Simulation summary

Compound  Case  Functional  Remark  Average Born effective charge of Al along the a axis [e]  ⟨Z*_bb⟩ of Al [e]  Average c-axis Born charge of aluminum [e]  Average Born effective charge of Ti along the a axis [e]  ⟨Z*_bb⟩ of Ti [e]  Average c-axis Born charge of titanium [e]
rutile TiO2 with 2 Al_Ti and 1 V_O per 8-f.u. cell  film orientation: (110), biaxial strain: -1%, space group: Cm, configuration: lowest in energy found, axes: ideal rutile cell with a ≤ b  PBEsol on r2SCAN+rVV10 geometries  not checked against measurements  3.43  3.43  3.49  5.13  5.13  6.33